| Crystal | Space group | Case | Functional | Outward shift δz of outer La atoms with respect to mid-slab [Å] |
|---|---|---|---|---|
| LaPd5Si2 | Immm | (011) surface, ending in half a plane of La over Pd | r2SCAN | -0.38 |